Computed values

| Compound | Symmetry | Case | Functional | Remark | Result |
|---|---|---|---|---|---|
| AgInP2Se6 | P-31c, No. 163 | ultrathin sheet, N = 2 layers | HISS | - | ionization energy 6.38 eV |
| CsK2HSe2O8 | Cm | - | HSE | doubtful: the cells may differ in a second way, such as a distortion that only some of them made, so their differences needn't come from the stated change | theoretical band gap 5.76 eV |
| HgZn4SSe4 | F222 | - | optPBE-vdW | - | volume 24.5 Å³/atom |
| MoIr5Al4 | P4/mmm | neutral Al-on-Mo antisite, 40-atom cell, from the pure elements | GGA-PBEsol | - | defect formation energy -0.04 eV |
| scheelite-type calcium molybdate | I4_1/a, No. 88 | Na_{Ca}, substitution level 1/8 | SOGGA | doubtful: the moment doesn't fit the electron count, so bands are partly filled on this k-mesh | net spin moment of the cell 0.551 μB; largest spin moment on one atom 0.024 μB |
| Pd7CuAs2(100) surface | I4/mmm, No. 139 | d_slab = 4.0 Å | optB88-vdW | doubtful: it includes the strain energy of another functional's geometry | surface energy 1.32 J/m2 |
| RaGaAs(11-20) surface | P3m1, No. 156 | d_slab = 6.5 Å | HISS | doubtful: it includes the strain energy of another functional's geometry | surface energy 0.39 J/m2 |
| RhIn6 | P4/mmm, No. 123 | Va_{In}^{×} (site 1 of 3), 28 atoms per supercell | v2-sregTM | - | density of states within about 0.4 eV of the Fermi level 0.485 states/eV per atom |
| RuCo2Ag(11-20) surface | P3m1, No. 156 | d_slab = 3.9 Å | HSE | - | net moment 1.47 μB/atom |
| UCuAs2(100) surface | P4/nmm, No. 129 | d_slab = 5.9 Å | PET-OMat-S (machine-learned potential) | - | surface energy 1.19 J/m2 |
| InCrS3 | - | Cr_{In}^{×} in a sheet, 20 atoms per supercell | r²SCAN | doubtful | electron affinity 5.14 eV |
| Pt3In2Sb(010) surface | Cmcm, No. 63 | d_slab = 3.5 Å | PET-MAD-S 1.6 (machine-learned potential) | - | surface energy 0.84 J/m2 |